Relaxed structures from a DFT study of interstitial O near the interface of Al2O3 on As-terminated In0.5Ga0.5As(001)

They can include metastable forms and reference structures, such as a clean host or a free molecule. Learned potentials proposed many of the starting structures, and made any amorphous part.

A periodic cell (Al58As56Ga24H4In24O82, charge -2), relaxed in r2SCAN:
248
Lattice="11.849 0 0 0 11.7451 0 -0.5169 -0.4714 31.2563" pbc="T T T"
As 0.935 0.728 0.203
As 7.981 2.08 0.225
As 4.149 4.723 0.207
As 8.109 7.719 0.262
As 10.63 4.799 0.418
H 5.251 5.743 0.444
As 0.657 6.465 0.516
As 3.463 9.323 0.613
As 9.592 9.684 0.642
In 11.796 2.722 1.57
In 5.783 8.7 1.551
Ga 2.64 11.435 1.587
Ga 8.52 -0.009 1.733
In 5.719 2.922 1.654
Ga 2.619 5.688 1.907
Ga 8.989 5.915 1.866
In 11.679 8.579 1.885
As 4.103 1.277 2.995
As 10.076 1.354 3.118
As 7.373 4.384 3.115
As 4.174 7.17 3.189
As 7.244 10.155 3.204
As 1.413 4.083 3.301
As 1.385 10.104 3.299
As 10.123 7.258 3.521
Ga 8.675 2.797 4.582
In 5.64 11.635 4.638
Ga 2.84 2.682 4.672
In 5.697 5.683 4.695
Ga 2.792 8.61 4.681
In 11.574 11.578 4.675
In 11.706 5.607 4.78
Ga 8.632 8.72 4.769
As 1.412 1.254 6.126
As 7.306 1.326 6.082
As 4.114 10.118 6.145
As 4.156 4.159 6.163
As 10.01 4.189 6.163
As 1.44 7.148 6.17
As 7.269 7.191 6.164
As 10.021 10.14 6.208
In 11.66 2.729 7.606
Ga 2.776 5.652 7.604
Ga 8.653 5.708 7.609
In 11.643 8.609 7.627
Ga 2.743 11.543 7.632
Ga 8.647 11.613 7.609
In 5.745 2.726 7.659
In 5.696 8.658 7.656
As 4.123 1.254 9.105
As 10.041 1.282 9.067
As 1.393 4.218 9.07
As 7.308 4.247 9.101
As 4.112 7.12 9.067
As 10.02 7.152 9.091
As 1.386 10.081 9.099
As 7.31 10.139 9.092
Ga 2.757 2.75 10.547
Ga 8.696 2.764 10.527
Ga 2.739 8.557 10.54
In 11.6 5.643 10.557
In 5.675 5.682 10.597
Ga 8.661 8.654 10.569
In 5.728 11.562 10.626
In 11.625 11.556 10.562
As 1.355 1.327 11.994
As 7.346 1.353 12.026
As 10.047 4.145 12.044
As 1.343 7.11 11.999
As 7.279 7.17 12.017
As 4.147 9.981 11.979
As 10.046 10.104 12.044
As 4.107 4.176 12.069
Ga 2.754 11.509 13.301
Ga 8.628 5.639 13.422
Ga 8.732 -0.081 13.504
Ga 2.649 5.611 13.496
In -0.224 8.582 13.512
In -0.209 2.723 13.622
In 5.786 2.787 13.596
In 5.711 8.582 13.612
As 4.113 1.163 14.757
As 1.376 10.181 14.811
As 3.976 7.063 14.939
As 9.941 7.073 14.87
As 7.374 10.206 14.896
As 1.34 4.204 15.122
As 7.321 4.353 15.08
As 10.078 1.28 15.161
Ga 8.71 8.681 16.326
Ga 2.804 8.808 16.289
Ga 2.737 2.449 16.363
In 5.586 11.486 16.387
In 11.466 5.709 16.525
Ga 8.737 2.916 16.576
In 5.5 5.668 16.591
In -0.146 11.443 16.63
As 0.697 7.911 17.524
As 4.499 3.481 17.647
As 6.566 7.899 17.593
As 2.078 0.498 17.735
H 8.382 0.252 17.772
As 7.278 1.301 17.765
As 10.554 9.383 17.927
As 4.628 9.538 17.861
As 9.95 4.476 18.264
H 1.006 7.633 18.976
Al 2.998 4.002 19.384
O 6.949 5.802 19.792
O 9.716 -0.224 19.864
O 0.021 2.101 19.853
O 1.444 4.719 19.896
Al 1.546 1.134 20.003
Al -0.137 3.88 19.967
Al 6.818 7.836 20.053
Al 7.417 1.748 20.186
Al 8.751 5.746 20.192
O 6.982 9.643 20.166
O 4.614 0.354 20.315
O 3.889 5.224 20.311
Al 10.42 1.217 20.438
O 9.04 2.411 20.394
O 2.81 2.466 20.406
Al 8.415 10.667 20.573
O 6.062 2.794 20.719
O 10.354 6.524 20.686
Al 5.715 10.849 20.682
Al 4.464 1.952 20.812
Al 5.497 5.692 20.8
O 7.205 0.166 21.014
O 5.36 7.475 21.052
O 1.049 -0.042 21.195
Al 2.292 5.837 21.239
O 8.126 7.356 21.218
O 2.636 7.629 21.355
Al 9.913 8.043 21.559
O 11.129 3.934 21.687
O 8.787 4.83 21.796
O -0.245 8.859 21.832
O 9.191 9.715 21.862
O 0.681 6.255 21.972
Al 4.126 8.347 21.994
O 4.794 10.054 22.033
Al 9.369 3.095 22.083
O 10.527 1.421 22.179
Al 10.934 5.65 22.314
Al 0.641 10.423 22.258
O 6.238 5.131 22.367
Al 1.163 7.887 22.432
O 4.427 2.62 22.542
Al 6.215 3.332 22.473
O 7.779 2.429 22.657
O 2.988 5.184 22.694
Al 7.848 6.074 22.73
Al 2.955 3.56 23.007
O 1.972 9.524 23.003
O 9.667 7.007 23.125
Al -0.299 2.391 23.226
O 1.403 2.869 23.324
Al 9.691 10.392 23.382
Al 4.803 10.988 23.598
O 4.106 7.835 23.724
O 11.351 10.818 23.674
O 5.945 0.704 23.828
O 10.028 3.139 23.847
O 8.513 -0.19 23.996
Al 7.584 1.312 23.983
O 3.565 0.571 24.134
O 7.131 7.24 24.063
O 1.216 7.531 24.197
O 6.116 3.205 24.321
O 11.305 5.361 24.32
O 8.266 5.097 24.448
O 6.116 9.949 24.396
Al 4.71 1.951 24.458
Al 2.587 8.689 24.564
O 9.058 9.245 24.628
Al 5.452 7.304 24.712
Al 8.87 7.483 24.671
O 0.15 1.514 24.771
O 3.372 3.343 24.778
O 3.778 10.05 24.875
Al 9.9 4.48 24.971
Al 7.696 10.301 24.993
Al 6.684 4.67 25.09
Al -0.074 -0.122 25.195
Al 1.616 2.498 25.192
Al 0.797 6.148 25.217
O 5.188 5.61 25.28
Al 3.018 -0.224 25.671
O 7.967 1.649 25.759
Al 3.682 4.753 25.836
O 1.33 10.8 25.846
O 2.463 5.951 25.919
Al 5.287 9.879 26.023
O 9.511 6.903 26.145
O 2.478 1.358 26.312
O 5.008 1.933 26.288
O 0.983 3.705 26.275
O 5.356 8.124 26.309
O 10.449 0.19 26.387
O 2.324 8.546 26.355
Al 9.585 1.776 26.548
O 9.837 3.571 26.502
O 7.102 10.255 26.626
Al 6.624 2.341 26.708
O 6.832 4.107 26.743
O 0.336 6.767 26.882
O 4.4 11.141 26.916
O 11.151 9.296 27.237
Al 10.641 7.576 27.28
Al 1.149 9.617 27.295
Al 2.155 7.051 27.418
Al 3.566 2.088 27.522
O 3.592 3.914 27.456
Al 10.683 10.917 27.875
Al 1.113 3.674 27.996
Al 5.227 7.643 28.028
O 3.841 6.565 28.234
Al 9.716 3.753 28.324
Al 6.777 4.868 28.33
Al 7.716 10.046 28.275
O 0.519 11.178 28.333
O 6.954 2.047 28.391
O 9.436 1.964 28.352
O 6.608 6.603 28.408
O 8.412 8.5 28.452
O 9.096 11.161 28.618
O 1.901 2.178 28.651
O -0.474 4.131 28.729
O 1.711 5.299 28.727
O 1.756 8.492 28.654
Al 4.779 11.257 28.665
O 8.478 4.946 28.786
O 4.724 9.177 28.786
O 4.493 1.375 28.912
O 10.393 6.794 28.878
Al 3.625 4.933 28.972
O 6.583 11.205 29.031
Al 8.464 6.868 29.083
Al 8.068 0.847 29.157
O 5.472 4.127 29.246
O 3.015 11.073 29.235
Al 1.592 0.496 29.335
Al -0.032 5.762 29.354
Al 3.067 9.295 29.56
Al 5.732 2.381 29.668
H 9.496 9.425 30.469

A periodic cell (Al58As56Ga24H4In24O82, charge -2), relaxed in r2SCAN:
248
Lattice="11.849 0 0 0 11.7451 0 -0.5169 -0.4714 31.2563" pbc="T T T"
As 0.912 0.709 0.22
As 4.133 4.726 0.223
As 7.982 2.07 0.251
As 8.11 7.715 0.273
As 10.631 4.807 0.436
H 5.239 5.744 0.447
As 0.654 6.473 0.534
As 3.449 9.309 0.63
As 9.592 9.681 0.645
In 5.781 8.696 1.547
In 11.799 2.722 1.571
Ga 2.632 11.43 1.592
Ga 8.522 -0.012 1.739
In 5.714 2.921 1.661
Ga 2.615 5.695 1.921
Ga 8.988 5.916 1.879
In 11.675 8.588 1.895
As 4.101 1.274 2.992
As 10.081 1.353 3.117
As 7.373 4.383 3.114
As 4.181 7.169 3.189
As 7.246 10.15 3.201
As 1.417 4.08 3.303
As 1.387 10.103 3.306
As 10.127 7.259 3.528
Ga 8.681 2.796 4.572
In 5.647 11.638 4.629
Ga 2.848 2.682 4.668
In 5.704 5.684 4.693
Ga 2.802 8.609 4.674
In 11.581 11.584 4.673
In 11.714 5.607 4.776
Ga 8.637 8.723 4.768
As 1.423 1.254 6.118
As 7.316 1.327 6.069
As 10.016 4.187 6.147
As 4.125 10.117 6.129
As 4.166 4.158 6.156
As 1.453 7.148 6.157
As 7.277 7.192 6.155
As 10.032 10.142 6.2
In 5.761 2.73 7.645
In 11.669 2.732 7.588
Ga 2.79 5.657 7.589
Ga 8.664 5.708 7.589
In 11.662 8.612 7.612
In 5.706 8.663 7.641
Ga 2.758 11.54 7.613
Ga 8.66 11.618 7.593
As 10.055 1.285 9.049
As 1.405 4.223 9.043
As 4.142 1.247 9.077
As 7.326 4.248 9.083
As 4.127 7.126 9.051
As 10.034 7.151 9.059
As 1.406 10.082 9.081
As 7.323 10.142 9.066
Ga 2.773 2.747 10.499
Ga 8.717 2.768 10.51
In 11.61 5.644 10.524
Ga 2.762 8.567 10.526
Ga 8.68 8.656 10.53
In 11.643 11.558 10.536
In 5.696 5.689 10.572
In 5.752 11.569 10.601
As 1.372 1.34 11.952
As 7.373 1.351 12.005
As 10.074 4.146 12.026
As 4.128 4.16 12.01
As 1.344 7.116 11.959
As 7.315 7.171 11.981
As 4.181 9.994 11.961
As 10.051 10.111 12.002
Ga 2.787 -0.2 13.256
Ga 2.654 5.586 13.408
Ga 8.659 5.647 13.397
Ga 8.76 -0.081 13.488
In 11.624 8.595 13.465
In -0.187 2.715 13.601
In 5.807 2.791 13.554
In 5.777 8.602 13.578
As 4.138 1.189 14.736
As 1.379 10.213 14.722
As 4.005 7.039 14.788
As 9.959 7.092 14.852
As 7.434 10.211 14.901
As 7.349 4.346 15.041
As 1.377 4.196 15.079
As 10.113 1.268 15.154
Ga 2.848 8.799 16.077
Ga 2.779 2.472 16.359
Ga 8.73 8.655 16.375
In 5.602 11.486 16.35
Ga 8.723 2.876 16.548
In 5.479 5.661 16.47
In 11.508 5.71 16.456
In -0.057 11.456 16.612
As 0.846 7.872 17.379
As 6.461 7.899 17.455
As 4.524 3.541 17.649
As 2.131 0.542 17.742
As 4.532 9.524 17.701
H 8.371 0.245 17.761
As 7.268 1.294 17.779
As 10.761 9.34 17.905
As 10.021 4.46 18.221
H 1.248 7.601 18.81
Al 3.098 4.163 19.412
O 9.678 -0.243 19.816
O 0.034 2.158 19.847
Al 6.941 8.105 19.83
O 8.666 8.671 19.828
O 1.511 4.833 19.904
Al 1.594 1.251 19.993
Al -0.069 3.94 19.978
O 6.628 9.855 19.992
Al 8.908 5.657 20.127
O 7.231 6.25 20.089
Al 7.45 1.705 20.226
O 4.54 0.451 20.324
Al 10.417 1.199 20.382
O 9.058 2.406 20.373
O 2.834 2.608 20.386
O 4.028 5.355 20.365
Al 8.349 10.485 20.405
O 6.107 2.793 20.738
Al 10.19 8.53 20.747
Al 4.466 2.052 20.803
O 10.188 6.73 20.752
Al 5.659 11.021 20.802
Al 5.619 5.917 20.897
O 7.247 0.156 21.074
O 5.529 7.67 21.121
O 1.136 0.123 21.238
Al 2.293 5.93 21.266
O 2.719 7.698 21.382
O -0.067 9.056 21.528
O 11.088 4.122 21.614
O 8.704 4.765 21.701
O 9.273 9.777 21.838
O 0.633 6.429 21.886
Al 4.207 8.432 22.028
O 10.564 1.46 22.127
Al 9.423 3.099 22.054
O 4.751 10.165 22.107
Al 0.703 10.557 22.232
Al 10.882 5.84 22.317
O 6.237 5.126 22.405
Al 1.199 8.028 22.36
O 4.41 2.658 22.542
Al 6.215 3.318 22.491
O 7.814 2.456 22.7
O 2.887 5.2 22.712
Al 2.925 3.571 23.012
Al 7.894 5.771 22.954
O 1.978 9.616 23.019
O 9.414 6.772 23.159
Al -0.274 2.304 23.265
O 1.391 2.846 23.331
Al 9.678 10.381 23.365
O 4.113 7.859 23.747
O 11.353 10.794 23.659
Al 4.797 11.026 23.671
O 5.938 0.73 23.843
O 10.114 3.156 23.822
O 8.534 -0.185 24.04
Al 7.591 1.306 23.99
O 1.196 7.612 24.14
O 3.555 0.587 24.194
O 7.077 7.085 24.182
O 6.063 3.208 24.338
O 11.305 5.433 24.32
O 6.121 9.973 24.434
Al 4.693 1.968 24.492
O 8.222 4.863 24.517
Al 2.577 8.73 24.57
O 9.033 9.226 24.608
Al 8.812 7.482 24.665
O 0.179 1.442 24.779
O 3.335 3.33 24.794
Al 5.398 7.253 24.772
O 3.781 10.058 24.92
Al 9.945 4.465 24.978
Al 7.707 10.309 25.024
Al -0.088 -0.184 25.209
Al 1.618 2.458 25.216
Al 6.614 4.633 25.177
Al 0.778 6.246 25.178
O 5.115 5.571 25.354
Al 3.015 -0.233 25.725
O 7.949 1.643 25.781
Al 3.606 4.726 25.877
O 2.406 5.943 25.91
O 1.327 10.77 25.868
O 9.467 6.889 26.136
Al 5.298 9.866 26.056
O 4.983 1.933 26.325
O 0.959 3.634 26.307
O 5.337 8.112 26.346
O 10.437 0.171 26.399
O 2.463 1.332 26.37
O 2.31 8.523 26.359
O 9.853 3.543 26.509
Al 9.568 1.755 26.569
O 7.114 10.239 26.658
Al 6.606 2.304 26.75
O 6.792 4.071 26.811
O 0.304 6.801 26.854
O 4.413 11.127 26.956
O 11.121 9.288 27.241
Al 10.595 7.566 27.276
Al 1.126 9.589 27.307
Al 2.116 7.032 27.426
O 3.542 3.896 27.495
Al 3.546 2.069 27.573
Al 10.669 10.905 27.893
Al 1.088 3.644 28.02
Al 5.199 7.621 28.058
O 3.809 6.544 28.242
Al 9.7 3.735 28.328
Al 7.714 10.02 28.308
O 9.413 1.948 28.368
O 6.932 1.999 28.427
Al 6.75 4.848 28.383
O 6.582 6.584 28.448
O 0.503 11.156 28.35
O 8.415 8.471 28.459
O 9.089 11.142 28.649
O 1.884 2.161 28.7
O 1.669 5.299 28.729
O 1.731 8.472 28.663
Al 4.769 11.228 28.706
O 11.353 4.104 28.759
O 8.461 4.925 28.807
O 4.7 9.152 28.822
O 10.377 6.767 28.876
O 4.476 1.348 28.956
Al 3.583 4.924 29
Al 8.453 6.843 29.1
O 6.575 11.165 29.074
Al 8.059 0.821 29.191
O 5.449 4.095 29.285
O 2.995 11.051 29.255
Al 1.573 0.472 29.357
Al -0.063 5.737 29.383
Al 3.037 9.273 29.577
Al 5.717 2.354 29.703
H 9.509 9.41 30.474

A periodic cell (Al58As56Ga24H4In24O82, charge -2), relaxed in r2SCAN:
248
Lattice="11.849 0 0 0 11.7451 0 -0.5169 -0.4714 31.2563" pbc="T T T"
As 0.866 0.729 0.24
As 7.979 2.16 0.212
As 4.114 4.748 0.217
As 8.107 7.777 0.283
As 10.612 4.84 0.414
H 5.214 5.777 0.429
As 0.635 6.506 0.519
As 3.404 9.335 0.647
As 9.598 9.74 0.645
In 5.756 8.745 1.54
In 11.773 2.76 1.565
In 5.72 2.94 1.638
Ga 2.605 11.464 1.603
Ga 8.511 0.047 1.715
Ga 2.596 5.725 1.912
Ga 8.98 5.945 1.87
In 11.673 8.617 1.892
As 4.098 1.299 2.977
As 10.063 1.391 3.113
As 7.362 4.41 3.104
As 4.171 7.194 3.178
As 7.243 10.189 3.181
As 1.405 4.105 3.291
As 1.374 10.128 3.316
As 10.121 7.284 3.517
Ga 8.666 2.821 4.57
In 5.64 11.658 4.619
Ga 2.841 2.701 4.651
In 5.694 5.706 4.681
Ga 2.795 8.626 4.671
In 11.56 11.61 4.666
In 11.705 5.629 4.769
Ga 8.625 8.744 4.751
As 1.424 1.265 6.103
As 7.314 1.335 6.062
As 4.168 4.165 6.138
As 10.017 4.199 6.142
As 7.277 7.202 6.143
As 4.128 10.126 6.121
As 1.454 7.156 6.152
As 10.027 10.15 6.186
In 5.759 2.735 7.634
In 11.673 2.737 7.578
Ga 2.793 5.655 7.576
Ga 8.665 5.714 7.581
In 11.659 8.62 7.598
In 5.708 8.666 7.633
Ga 2.757 11.544 7.602
Ga 8.661 11.619 7.584
As 10.069 1.274 9.035
As 1.42 4.215 9.033
As 4.138 7.112 9.036
As 10.045 7.149 9.05
As 4.15 1.243 9.065
As 7.336 4.241 9.071
As 1.413 10.076 9.069
As 7.339 10.132 9.057
Ga 2.787 2.736 10.494
Ga 8.73 2.752 10.492
In 11.629 5.641 10.509
Ga 2.769 8.546 10.506
Ga 8.692 8.641 10.527
In 11.654 11.548 10.531
In 5.707 5.674 10.563
In 5.766 11.558 10.581
As 1.397 1.318 11.946
As 4.205 9.963 11.924
As 7.39 1.331 11.988
As 4.152 4.137 12.01
As 10.1 4.125 11.996
As 1.374 7.088 11.956
As 7.333 7.141 11.974
As 10.077 10.084 11.999
Ga 2.821 11.505 13.226
Ga 2.688 5.559 13.417
Ga 8.688 5.606 13.378
Ga 8.772 -0.112 13.467
In -0.198 8.559 13.465
In -0.157 2.712 13.581
In 5.83 2.758 13.553
In 5.775 8.562 13.555
As 4.176 1.126 14.72
As 1.443 10.164 14.693
As 4.033 7.006 14.818
As 9.985 7.038 14.835
As 7.429 10.169 14.861
As 7.384 4.31 15.035
As 10.144 1.245 15.105
As 1.422 4.156 15.086
Ga 2.877 8.766 16.122
Ga 8.772 8.656 16.306
Ga 2.827 2.393 16.354
In 11.566 5.697 16.449
In 5.626 11.419 16.357
Ga 8.748 2.807 16.515
In 5.529 5.625 16.488
In -0.038 11.408 16.529
As 0.805 7.904 17.378
As 6.552 7.838 17.51
As 4.632 3.427 17.596
As 2.177 0.431 17.705
As 4.599 9.457 17.748
H 8.448 0.165 17.762
As 7.334 1.205 17.772
As 10.695 9.387 17.827
As 10.134 4.361 18.21
H 1.157 7.64 18.826
Al 3.2 4.004 19.357
O 0.098 1.975 19.796
O 1.63 4.699 19.822
Al 0.082 3.75 19.886
Al 7.056 7.983 19.909
O 9.76 11.334 19.886
Al 1.645 1.054 19.985
O 6.762 9.742 20.025
Al 9.064 5.515 20.12
O 8.779 8.429 20.142
Al 7.49 1.588 20.217
O 4.13 5.299 20.228
O 7.362 6.111 20.165
O 4.62 0.342 20.36
Al 10.497 1.039 20.409
O 9.113 2.242 20.386
O 2.901 2.461 20.371
Al 8.464 10.344 20.519
O 6.167 2.692 20.781
Al 5.76 10.913 20.814
Al 4.526 1.94 20.852
Al 5.693 5.822 20.879
O 10.337 6.455 20.986
O 7.312 0.065 21.105
O 1.033 -0.058 21.208
Al 2.53 5.894 21.151
O 5.621 7.568 21.173
O 2.822 7.698 21.335
Al 9.889 8.152 21.499
O 11.342 3.847 21.591
O 8.87 4.561 21.662
O 0.903 6.274 21.819
O -0.231 8.83 21.8
Al 9.439 2.888 22.077
Al 4.295 8.379 22.058
O 9.168 9.77 22.083
O 4.827 10.11 22.142
O 10.603 1.358 22.155
Al 11.283 5.503 22.23
Al 1.27 7.932 22.333
Al 0.563 10.427 22.288
O 6.332 5.053 22.386
Al 6.262 3.246 22.542
O 4.465 2.614 22.574
O 3.198 5.206 22.6
Al 8.012 5.637 22.734
O 7.845 2.372 22.769
O 8.914 7.159 22.949
Al 3.026 3.612 23.012
O 1.942 9.578 22.996
Al -0.174 2.346 23.134
O 1.447 2.988 23.295
Al 9.621 10.35 23.59
Al 4.781 11.036 23.69
O 10.204 3.136 23.796
O 4.069 7.875 23.785
O 11.305 10.741 23.764
O 5.94 0.747 23.926
Al 7.593 1.285 24.094
O 11.259 5.506 24.135
O 1.219 7.551 24.1
O 8.505 -0.201 24.235
O 3.562 0.628 24.209
O 6.099 3.305 24.393
O 8.311 4.92 24.357
Al 4.71 2.014 24.537
O 6.054 9.969 24.496
O 0.304 1.429 24.624
Al 2.524 8.755 24.559
O 6.878 6.862 24.681
Al 8.591 7.428 24.702
O 3.33 3.348 24.798
O 8.908 9.177 24.782
Al 9.953 4.473 24.91
O 3.712 10.095 24.93
Al 5.179 7.229 24.96
Al 6.621 4.931 25.08
Al 7.61 10.292 25.14
Al -0.074 -0.111 25.215
Al 1.633 2.498 25.17
Al 0.724 6.273 25.178
O 4.942 5.542 25.427
Al 2.977 -0.179 25.731
O 7.945 1.736 25.819
Al 3.498 4.707 25.928
O 2.33 5.954 25.935
O 1.308 10.826 25.903
O 9.501 6.819 26.04
Al 5.192 9.904 26.106
O 0.917 3.675 26.244
O 2.213 8.537 26.338
O 10.479 0.302 26.403
O 2.441 1.393 26.366
O 4.964 2.043 26.365
O 9.849 3.621 26.477
O 5.133 8.175 26.45
Al 9.556 1.842 26.585
Al 6.594 2.528 26.673
O 6.847 4.284 26.728
O 6.973 10.24 26.744
O 0.231 6.831 26.824
O 4.335 11.192 26.987
Al 10.523 7.605 27.228
O 11.063 9.337 27.198
Al 1.072 9.625 27.302
Al 2.053 7.057 27.442
O 3.398 3.913 27.549
Al 3.506 2.092 27.599
Al 10.626 10.958 27.866
Al 1.078 3.701 27.978
Al 5.126 7.699 28.156
Al 9.668 3.836 28.304
Al 6.725 4.974 28.335
O 3.757 6.598 28.292
O 9.382 2.049 28.368
O 6.898 2.14 28.363
O 8.425 8.543 28.443
Al 7.665 10.081 28.355
O 0.446 11.175 28.37
O 6.545 6.702 28.494
O 9.033 11.235 28.584
O 1.805 2.187 28.693
O 11.332 4.166 28.718
O 1.614 5.39 28.702
O 1.689 8.528 28.659
Al 4.724 11.295 28.742
O 8.428 5.019 28.806
O 10.346 6.83 28.854
O 4.653 9.244 28.898
O 4.446 1.414 28.985
Al 3.552 4.976 29.024
Al 8.006 0.931 29.133
Al 8.436 6.926 29.133
O 6.538 11.26 29.101
O 5.406 4.195 29.208
O 2.941 11.125 29.288
Al 1.5 0.515 29.369
Al -0.103 5.792 29.364
Al 2.966 9.349 29.605
Al 5.7 2.458 29.657
H 9.517 9.456 30.471

A periodic cell (Al58As56Ga24H4In24O82, charge -2), relaxed in r2SCAN:
248
Lattice="11.849 0 0 0 11.7451 0 -0.5169 -0.4714 31.2563" pbc="T T T"
As 0.894 0.702 0.213
As 4.14 4.718 0.235
As 8.01 2.072 0.253
As 8.105 7.733 0.255
As 10.613 4.801 0.43
H 5.244 5.735 0.474
As 0.634 6.474 0.534
As 3.429 9.315 0.644
As 9.591 9.685 0.638
In 5.764 8.704 1.55
In 11.778 2.718 1.567
Ga 2.614 11.438 1.598
Ga 8.515 -0.008 1.724
In 5.718 2.911 1.658
Ga 2.602 5.693 1.913
Ga 8.973 5.916 1.865
In 11.662 8.588 1.896
As 4.088 1.276 2.982
As 10.068 1.348 3.111
As 7.359 4.385 3.104
As 4.163 7.167 3.182
As 7.237 10.158 3.186
As 1.4 4.079 3.288
As 1.367 10.107 3.304
As 10.102 7.261 3.515
Ga 8.662 2.794 4.557
In 5.626 11.633 4.616
Ga 2.828 2.684 4.657
In 5.682 5.678 4.682
Ga 2.78 8.607 4.665
In 11.558 11.582 4.671
In 11.689 5.605 4.757
Ga 8.614 8.724 4.755
As 7.291 1.328 6.05
As 1.399 1.259 6.102
As 4.14 4.159 6.144
As 9.991 4.186 6.125
As 1.422 7.146 6.139
As 7.253 7.191 6.137
As 4.099 10.118 6.113
As 10.003 10.141 6.188
In 5.732 2.725 7.629
In 11.639 2.735 7.568
Ga 2.755 5.656 7.573
Ga 8.639 5.702 7.566
In 11.63 8.609 7.596
In 5.676 8.657 7.619
Ga 2.728 11.542 7.594
Ga 8.629 11.618 7.577
As 10.024 1.289 9.025
As 1.365 4.225 9.025
As 4.087 7.131 9.025
As 10.007 7.139 9.037
As 7.289 10.139 9.039
As 4.105 1.25 9.055
As 7.296 4.25 9.056
As 1.373 10.084 9.056
Ga 2.728 2.746 10.478
Ga 8.681 2.768 10.483
In 5.656 5.687 10.536
In 11.586 5.652 10.521
Ga 2.725 8.573 10.505
Ga 8.641 8.64 10.491
In 11.615 11.567 10.51
In 5.704 11.555 10.571
As 1.356 1.322 11.942
As 7.24 7.194 11.944
As 4.13 9.998 11.949
As 10.031 10.081 11.939
As 7.317 1.345 11.954
As 4.074 4.175 11.971
As 10.032 4.152 11.995
As 1.333 7.123 11.955
Ga 8.582 5.655 13.329
Ga 2.755 11.532 13.289
Ga 8.707 -0.133 13.376
Ga 2.652 5.608 13.421
In 11.618 8.617 13.448
In 5.716 2.769 13.488
In -0.205 2.724 13.555
In 5.692 8.597 13.576
As 9.896 7.122 14.742
As 4.101 1.183 14.774
As 1.381 10.188 14.78
As 7.336 10.241 14.847
As 7.247 4.328 14.921
As 3.966 7.054 14.891
As 10.065 1.19 14.973
As 1.357 4.219 15.035
Ga 8.696 8.71 16.235
Ga 8.719 2.827 16.266
In 11.377 5.67 16.334
Ga 2.779 8.777 16.257
In 5.585 -0.237 16.418
Ga 2.735 2.517 16.361
In 5.539 5.672 16.509
In -0.164 11.47 16.556
As 0.617 7.871 17.425
As 6.574 7.905 17.535
As 2.004 0.604 17.734
As 7.307 1.359 17.738
As 4.532 3.527 17.671
H 8.39 0.287 17.755
As 9.819 4.294 17.84
As 10.536 9.423 17.822
As 4.619 9.507 17.837
H 0.902 7.575 18.883
Al 3.066 4.045 19.421
Al -0.233 4.13 19.585
O 1.494 4.812 19.726
O 9.758 -0.035 19.823
O -0.007 2.311 19.913
O 7.118 5.942 19.933
Al 7.094 7.869 19.944
Al 1.48 1.269 19.996
O 7.065 9.695 20.14
Al 7.467 1.867 20.192
O 10.663 5.434 20.186
Al 8.966 5.762 20.182
O 4.639 0.368 20.344
Al 10.424 1.397 20.467
O 2.804 2.522 20.46
O 9.078 2.568 20.546
O 3.923 5.227 20.545
O 8.866 7.62 20.501
Al 8.471 10.768 20.453
O 6.056 2.851 20.738
Al 5.782 10.888 20.687
Al 4.475 1.973 20.8
Al 5.609 5.78 20.851
O 7.256 0.249 20.953
Al 2.226 5.897 21.087
O 5.59 7.56 21.094
O 1.049 0.065 21.201
O 2.761 7.597 21.439
O 0.564 6.485 21.71
O 8.721 4.994 21.826
Al 9.906 8.364 21.772
O -0.221 8.983 21.846
O 9.231 10.043 21.913
Al 4.287 8.355 22.019
O 11.222 3.63 22.094
O 4.88 10.079 22.059
Al 9.309 3.378 22.202
O 10.448 1.138 22.3
Al 0.716 10.531 22.3
Al 1.192 7.976 22.395
O 4.37 2.666 22.535
Al 6.157 3.373 22.503
O 2.029 4.758 22.525
O 6.199 5.178 22.455
Al 0.194 5.07 22.63
O 7.754 2.553 22.685
Al 2.75 3.269 22.996
Al 7.864 5.993 22.987
O 2 9.554 23.017
Al 9.85 11.321 22.96
O 9.308 7.256 23.071
Al 11.374 2.298 23.387
O 1.33 2.383 23.537
Al 4.893 11.026 23.624
O 4.156 7.8 23.743
O 11.425 10.951 23.687
O 5.961 0.793 23.809
O 8.557 0.002 24.041
O 9.884 3.133 24.005
Al 7.565 1.485 24.061
O 1.306 7.465 24.125
O 3.607 0.559 24.175
O 7.08 7.194 24.242
O 6.076 3.223 24.356
O -0.322 5.264 24.362
O 6.226 10.06 24.426
Al 4.698 1.97 24.511
O 8.22 5.023 24.502
Al 2.643 8.689 24.558
O 3.311 3.358 24.746
Al 8.828 7.649 24.74
Al 5.42 7.271 24.836
O 3.844 10.032 24.877
O 9.114 9.298 24.974
Al 7.845 10.417 25.03
Al 9.912 4.63 25.078
O -0.228 1.59 25.152
Al 6.644 4.655 25.182
Al -0.163 -0.185 25.319
Al 0.877 6.218 25.305
Al 1.476 2.4 25.367
O 5.138 5.577 25.368
Al 3.046 -0.265 25.691
O 8.004 1.732 25.817
Al 3.645 4.68 25.9
O 1.329 10.798 25.856
O 2.505 5.953 25.97
O 9.693 6.686 25.95
Al 5.395 9.931 26.037
O 5.015 1.951 26.333
O 2.305 8.523 26.333
O 2.48 1.313 26.357
O 1.027 3.699 26.39
O 5.372 8.17 26.375
O 10.326 0.023 26.464
Al 9.748 1.804 26.455
O 9.892 3.648 26.56
O 7.122 10.385 26.658
Al 6.652 2.322 26.79
O 6.811 4.095 26.818
O 0.37 6.765 26.927
O 4.408 11.123 26.946
Al 10.623 7.521 27.237
O 11.173 9.225 27.28
Al 1.15 9.595 27.312
O 3.588 3.88 27.52
Al 2.194 7.054 27.479
Al 3.57 2.052 27.583
Al 10.658 10.828 27.941
Al 1.131 3.66 28.107
Al 5.24 7.653 28.085
O 9.495 1.936 28.313
O 3.862 6.557 28.278
O 8.428 8.452 28.329
Al 7.733 10.039 28.283
O 0.513 11.138 28.344
Al 9.732 3.731 28.357
Al 6.781 4.851 28.402
O 6.99 2.03 28.462
O 6.607 6.589 28.452
O 1.913 2.139 28.702
O 1.796 8.487 28.661
Al 4.799 11.225 28.702
O -0.46 4.11 28.813
O 8.484 4.929 28.828
O 1.722 5.304 28.779
O 10.377 6.76 28.845
O 9.117 11.098 28.754
O 4.728 9.171 28.855
O 4.519 1.348 28.95
Al 3.644 4.923 29.025
Al 8.464 6.863 29.103
O 6.591 11.165 29.082
Al 8.147 0.845 29.178
O 5.479 4.099 29.305
O 3.016 11.066 29.262
Al 1.577 0.454 29.366
Al -0.04 5.762 29.383
Al 3.071 9.297 29.606
Al 5.754 2.348 29.723
H 9.511 9.41 30.469
